## CaCoCO4 (Ccc2)
PBE+U results
average volume per atom: 14 Å³ per atom

## NbReSe2Te2 (P-6m2, no. 187), under an applied pressure of 3 GPa
PW91 results
theoretical energy band gap: 0.0 eV

## YRe2SiC (Cmcm)
rSCAN results
N(E) within ~0.2 eV of E_F: 0.416 states/eV per atom

## BaCdPF (P4/nmm, no. 129), +3% biaxial strain parallel to (001)
MACE-MPA-0 (machine-learned potential) results
average volume per atom: 24 Å³ per atom